{"formula": "GdAu3Al7", "sg": "R-3c", "xc": "r²SCAN", "DOS at the Fermi level (SOC included) [per eV per atom]": 0.18}